1. OH/H2O-terminated GaN(0001) (3:1, one ligand on every top Ga) after HCl adsorption at 7.6 nm⁻², surface unit cell of 1.05 nm²: r2SCAN+rVV10 (remark: a rebuilt layer, which a real surface needn't reach; the polar slab has an unscreened field; the starting surface has a lower form) mean Bader charge (added H bonded to 1 N) 0.35 e, mean H-N bond length (added H bonded to 1 N) 1.019 Å
2. TiF4 adsorbed on α-cristobalite SiO2(101) with 2.4 OSiMe3 and 2.4 OH per nm², coverage 0.61 per nm², intact: r2SCAN+rVV10 (remark: distant slab atoms move, so it may depend on the cell's size; one of several forms of this termination) net Bader charge on the adsorbate -0.08 e, vacuum level shift on adsorption 0.34 eV
3. amorphous InGaZnO4 of low density (5.24 g/cm³), O atom (bonded to 1 In, 1 Ga and 1 Zn at 1.80 to 2.09 Å), defect-free, quenched sample 6: LAK on r2SCAN geometries (remark: such values missed their lab check; a learned potential made the glass; the sign means little, as η is near 1) quadrupole coupling C_Q of ¹⁷O 4.26 MHz
4. free-standing 2H-WS2 monolayer with Ag at the W site: DFT-HSE06 most stable charge with Fermi level in mid gap 0.00 e, highest stable charge 1 e, lowest stable charge -1 e
5. reaction Ni(iPr-amd)* → Ni* + iPr-amd* on Ni/Si-terminated NiSi(111), iPr-amd: N,N'-diisopropylacetamidinate: r2SCAN+rVV10//rev-vdW-DF2 (remark: the same calculation in rev-vdW-DF2 missed its lab check; DFT didn't follow the whole path) activation barrier from the adsorbed reactant 1.36 eV
6. Ti(NH2)Br3* → TiBr3* + NH2* on N/Ti-terminated TiN(100): rev-vdW-DF2 Ti-N distance in the transition state (breaking bond) 4.18 Å, magnitude of the transition state's imaginary frequency (rigid slab) 71 cm-1, net Bader charge on the adsorbate in the transition state -0.86 e, zero-point correction to the forward barrier -0.05 eV
7. H adatom overlayer on Co/Si-terminated CoSi2(110), 1.21 nm² surface supercell: rev-vdW-DF2 (remark: not checked against measurements) mean formation energy per adsorbate (0.8 per nm², against H2(g)) -0.26 eV, mean formation energy per adsorbate (4.9 per nm², against H2(g)) -0.31 eV, mean formation energy per adsorbate (7.4 per nm², against H2(g)) -0.31 eV, mean formation energy per adsorbate (9.9 per nm², against H2(g)) -0.32 eV, mean formation energy per adsorbate (12.4 per nm², against H2(g)) -0.30 eV, mean formation energy per adsorbate (14.8 per nm², against H2(g)) -0.26 eV
8. isolated neutral Zr–Xe atom pair, energies in the center-of-mass system, collision at zero impact parameter, lowest state found: scalar-relativistic LDA (remark: not checked against measurements) distance of closest approach (at 1 eV) 2.371 Å, distance of closest approach (at 3 eV) 2.167 Å, distance of closest approach (at 10 eV) 1.886 Å, distance of closest approach (at 30 eV) 1.596 Å, distance of closest approach (at 100 eV) 1.267 Å, distance of closest approach (at 300 eV) 0.973 Å